Calculations on a Ga vacancy with added H (charge -2; 3.0 Å into the amorphous InGaZnO4 from the interface; nearest its centre are H at 0.7 Å, O at 1.4 Å and O at 1.5 Å) in a stack of SiO2 on InGaZnO4 (both amorphous) with PBEsol on HSE06 geometries (remark: atoms' shifts narrowly missed their lab check; one small model of the interface; includes a wider rearrangement of the stack) yield an initial-state shift in the 1s binding energy of one oxygen atom caused by the defect centered 1.4 Å away of -0.40 eV, an initial-state shift in the 1s binding energy of one oxygen atom caused by the defect centered 1.5 Å away of -0.41 eV, an initial-state shift in the 1s binding energy of one oxygen atom caused by the defect centered 2.0 Å away of 0.06 eV, an initial-state shift in the 2p binding energy of one gallium atom caused by the defect centered 2.0 Å away of 0.12 eV, an initial-state shift in the 2p binding energy of one zinc atom caused by the defect centered 2.0 Å away of -0.16 eV and an initial-state shift in the 3d binding energy of one indium atom caused by the defect centered 2.7 Å away of -0.43 eV.

Calculations on 2H-phase WSe2 (P63/mmc) with 6.25% substitution of Te for Se (dopant density 2.0×10²¹ cm⁻³) (layered bulk, neutral dopants in a periodic supercell, undoped r2SCAN+rVV10 lattice parameters, without SOC) with HSE06 on r2SCAN+rVV10 geometries (remark: not checked against measurements) yield an energy of the electron valley a fraction 0.25 from K toward H, referenced to the CBM, undoped host of 0.259 eV, a doping-induced change in the energy of the conduction valley at 0.25 of the way along K→H relative to the CBM of 0.093 eV, an Ev − Ev,K (undoped host) of 0.192 eV and a Δ(E_VBM − E_K) of the valence valley at K on doping of -0.020 eV.

With optB88-vdW on rev-vdW-DF2 geometries, we obtain for an ordered monolayer of the phosphonic acid C4H11O3P (R-PO(OH)2 → RPO3H* + ½ H2, R = butyl) on bare Re(0001) (5.08 molecules per nm², 1 per cell) (remark: not checked against measurements; noisy by about 0.05 eV) a work function of the surface without the monolayer of 5.25 eV.

With RPBE-D3//r2SCAN+rVV10, we obtain for Ti(NMe2)4 adsorbed on Si(111), with one Cl on each top Si atom (0.87 intact molecules per nm²) (remark: not checked against measurements; the gap nearly closes, so it's sensitive to the cell and method) a ΔE_ads (negative means binding) of -0.54 eV.